Simulation summary

| crystal | symmetry | functional | energy of ordering from the cluster expansion of a machine-learned force field [meV atom⁻¹] |
|---|---|---|---|
| orthorhombic Sc$_{3}$In$_{5}$ | Cmmm, No. 65 | PET-OMATPES, in a cluster expansion on structures that the potential relaxed and DFT didn't | 169 |